Calculated properties

Task: estimate the r2SCAN result for rhombohedral In4OP4Zn (R3m).
Answer: formation energy from the elements -0.4 eV per atom

Q: What does PBEsol give for orthorhombic Mg3Ni4Sr2Zn3 (Cmmm)?
A: The formation energy from the elements is -0.1 eV per atom.

Task: estimate the AM05 result for orthorhombic Al4Co5Ti3 (Pmm2) (remark: doubtful: it includes the strain energy of another functional's geometry).
Answer: formation energy from the elements -0.4 eV per atom

Task: estimate the SevenNet-l3i5 (machine-learned potential) result for Sn7Ge7Si2 (P3m1).
Answer: formation energy from the elements 0.1 eV per atom